First-principles data

PBEsol predicts that the (001) surface of TiTaO4 (P21/c) (10.1 Å film) has a calculated energy gap of 0.00 eV. PBEsol predicts that the (10-10) surface of KPbBi (P6_3mc) (12.1 Å film) has a calculated energy gap of 0.00 eV. r2SCAN gives a (001) slab of Hf2Sn (about 14 Å thick, with Nb for the outermost Hf) a calculated energy gap of 0.00 eV. HSE06 predicts that SrMgO2 (P3121) has a calculated energy gap of 4.81 eV. r2SCAN predicts that the (010) surface of HfGeO4 (hafnium germanate) (Cmmm) (9.9 Å film) has a calculated energy gap of 1.47 eV. HSE06 predicts that a (110) film of Ti2TaBi (about 12 Å thick, with Sb for the outermost Bi) has a calculated energy gap of 0.00 eV. LDA gives the (100) surface of HgZn4Te5 (Imm2) (6.5 Å film) a calculated energy gap of 1.72 eV. HSE06 predicts that In8GaSn6 (R-3) has a calculated energy gap of 0.00 eV.